Calculated properties

Ca$_{3}$Pb (Pm$\bar{3}$m) by r2SCAN (remark: doubtful: it includes the strain energy of another functional's geometry) → energy of mixing from Ca and Pb in the Fm-3m structure -491.3 meV/atom